Simulation summary

Formula & Space group & Theory & Resistivity at 300 K [μΩ cm] \\
\hline
Mg3Zr & P4/mmm & DFT-PBEsol & 16.2 \\